Simulation summary

Bi2Ba3S7 (C2/m, monoclinic) by r²SCAN+rVV10 -> cell volume per atom 28.9 Å^3/atom
MgCr2O9P2 (Pnma, orthorhombic) by r²SCAN+U -> spin splitting between the valence band edges 1.60 eV, energy separation between the spin-up and spin-down conduction band minima 0.62 eV
Ga4Pd13Y6 (Im-3m, cubic) by r²SCAN -> imaginary part of the interband dielectric function at 0.5 eV 69, imaginary part of the interband dielectric function at 0.75 eV 62, imaginary part of the interband dielectric function at 1 eV 58, imaginary part of the interband dielectric function at 1.25 eV 24, imaginary part of the interband dielectric function at 1.5 eV 19, imaginary part of the interband dielectric function at 2 eV 14
PdRh4Ta3 (Pmma, orthorhombic) by r²SCAN -> imaginary part of the interband dielectric function at 0.5 eV 106, imaginary part of the interband dielectric function at 0.75 eV 88, imaginary part of the interband dielectric function at 1 eV 51, imaginary part of the interband dielectric function at 1.25 eV 42, imaginary part of the interband dielectric function at 1.5 eV 32, imaginary part of the interband dielectric function at 2 eV 28